| compound | space group | experiment | functional | formation enthalpy [eV/atom] |
|---|---|---|---|---|
| RbTiF4 | P4/nmm | - | r2SCAN | -3.53 |
| Ba2LaTi3H3O6 | P4/mmm | - | r2SCAN | -2.47 |
| Li2SrCr2Se5 | P63/mmc | - | r2SCAN | -1.18 |
| ZrTa2Zn | P4mm | - | r2SCAN | -0.14 |
| CoSnO4 | Cmcm | - | r2SCAN+U+rVV10 | -1.19 |
| YHfGe2N5 | P21/m | - | r2SCAN | -0.91 |
| SnSe2 | Pa-3 | SnSe2 (P-3m1): formation enthalpy = -124.7 kJ/mol (298 K) | r2SCAN+rVV10 | -0.22 |
| Ti4Mn5FeSi2 | P2/m | - | r2SCAN | -0.38 |
| VAl | Cmmm | - | r2SCAN | -0.31 |
| NaSr6Ni3O12 | C2 | - | r2SCAN+U | -2.20 |
| Ba2SrFeN3 | P61 | - | r2SCAN | -0.75 |
| Nb5N2 | R-3m | - | r2SCAN | -0.71 |